Computed values

anti-CdCl2-type Cs2O [R-3m, No. 166], -3.6% biaxial strain in the (0001) plane / PBEsol / minimum optical phonon frequency ω_min at the Γ point (imaginary modes negative) 51.39 1/cm / mean high-frequency relative permittivity 4.838 / static refractive index n(0) averaged over directions 2.199
CrAl2N3 [Pmmn] / MACE-MPA-0 (machine-learned potential) (remark: not the ground state) / minimum optical phonon frequency ω_min at the Γ point (imaginary modes negative) 110.4 1/cm
As6Ga2In5P [R3m, No. 160], -0.75% biaxial strain in the (0001) plane / PBEsol / ΔE vs. the undeformed cell 1.218 meV/atom / average in-plane normal stress (+ tensile, − compressive) -0.951 GPa
Fe4Ni5PrSn2 [P4/mbm, No. 127] / PBE / enthalpy of formation -0.11 eV/atom